LiAlO2 (P41212) by DFT (r2SCAN) -> calculated density 2.63 g cm⁻³, formation energy with respect to competing phases 11 meV atom⁻¹, crystal binding energy relative to isolated atoms 5.67 eV atom⁻¹; vs experimental value: density = 2.615 g/cm³ (γ)
Pb2GeTeSe2 (P3m1) by hybrid DFT (HSE06) -> calculated VBM–CBM gap 0.9 eV
orthorhombic CaNbO3, O_i by DFT (r2SCAN) -> Eb of one added O atom 3.33 eV, ΔV on adding one O atom 2.3 Å³, change in total magnetization of the cell upon insertion of one O atom 0.11 Bohr magnetons
YNiSi (Pnma), V_Ni (q = 0), under nickel-rich conditions by DFT (r2SCAN) -> E_f 1.6 eV
Zr15N16 (P-1), compare: elements by DFT (PBEsol) -> V_PBEsol 12.07 Å³ per atom, formation energy calculated with the PBEsol functional -1.882 eV atom⁻¹
Zr6CN2 (P-31m) by DFT (r2SCAN) -> cell volume per atom 17 Å³ per atom
Mo9O26 (P2/c) by DFT (r2SCAN) -> shear modulus G 50 GPa, Young's modulus 128 GPa
K3SnO3(NH2) (P-1) by DFT (r2SCAN) -> magnetic moment per atom 0.0 μB/atom
skutterudite CeRu4Sb12 by DFT (PBEsol) -> calculated density 8.42 g cm⁻³
Th31Zr (Pm-3m) by DFT (PBEsol) -> formation energy from the elements 0.0 eV atom⁻¹
ordered Mg0.4Zn0.6Se0.2S0.8(100) surface (Cm) by DFT (r2SCAN) -> γ_surf 0.5 J/m²
Zr2Zn3Ga(010) surface (Fmmm) by DFT (r2SCAN) -> γ_surf 1.8 J/m²